DFT results

* Sr3Au2In4 in C2/m: r2SCAN reflectance at 450 nm 52 %, reflectance at 550 nm 62 %, reflectance at 633 nm 61 %, reflectance at 650 nm 61 %
* Ag5F in Cmmm, #65: r2SCAN reflectance at 450 nm 37 %, reflectance at 550 nm 51 %, reflectance at 633 nm 69 %, reflectance at 650 nm 71 %
* HfNb2Pd9 in I4/mmm, #139: r2SCAN reflectance at 450 nm 59 %, reflectance at 550 nm 54 %, reflectance at 633 nm 54 %, reflectance at 650 nm 53 %
* Ti2V3C4 in C2/m, #12: r2SCAN reflectance at 450 nm 45 %, reflectance at 550 nm 48 %, reflectance at 633 nm 51 %, reflectance at 650 nm 51 %